At the hybrid DFT (HSE06) level, the F-terminated Si dangling bond (Si2O≡Si-F) near the Al2O3/Si(001) interface (0.6 Å into the Si from interface 1, the upper (001) face of Si against Al2O3) (remark: one site in one model; the site was built around H, so may be tight; a lower structure may be missing; not checked against measurements) shows an E_b (positive if bound) vs. F_i at a depth of 8.0 Å in Si, at E_F = E_v(Si) of 2.02 eV, an energy released on capture of an interstitial F atom from 8.0 Å inside the Si with the Fermi level midway between the VBM and CBM of Si of 3.14 eV and a BE vs. interstitial F at depth 8.0 Å in Si (E_F at Si CB edge, positive = bound) of 2.94 eV.